Simulation summary

Calculations on BiAgP2Se6 [R-3] with r2SCAN+rVV10 yield an elastic stiffness constant C15 of 5.5 GPa.

Calculations on FeNaIO6 [P312] with DFT-r2SCAN yield a minimum iodine–oxygen bond distance d_min of 1.89 Å, a minimum iron–oxygen bond distance d_min of 1.90 Å and a minimum sodium–oxygen bond distance d_min of 2.43 Å.

Calculations on CaPd2AsP [I4mm] with DFT-r2SCAN yield a plasma energy of 4.98 eV, a √⟨v_F²⟩ of 6.80 ×10⁵ m/s, a figure of merit ρ_0λ of 13.7 ×10⁻¹⁶ Ω m², a lowest free-carrier plasma energy of 4.39 eV, a maximum plasma energy ħω_p of 6.00 eV and a product of bulk resistivity and mean free path (ρ_0λ) along the optimal axis of 9.98 ×10⁻¹⁶ Ω m².

Calculations on K2Sb4O11 [C2/m] with DFT-r2SCAN yield a calculated band gap of 2.84 eV.

Calculations on In2Ir3Mg [P4/mmm] with DFT-r2SCAN yield an absorption cross section per unit volume of a small sphere in water from 400 to 700 nm of 18 μm²/μm³ and an absorption cross section per unit volume of a small sphere in water from 700 to 1350 nm of 6.6 μm²/μm³.

Calculations on GaZn2SrGe [I4mm] with DFT-r2SCAN yield a mean atomic volume of 20.0 Å3/atom.

Calculations on Sn2TaTi3 [Cmmm] with DFT-r2SCAN yield a slope of ln(magnetic moment) vs. ln(volume) of 3.80 and a bulk modulus of elasticity of 129 GPa.

With DFT-r2SCAN, we obtain for PtIrLa [P-6m2] a DOS at the Fermi level (SOC included) of 0.23 per eV per atom and a spin-orbit-corrected cohesive energy E_coh of 6.00 eV/atom.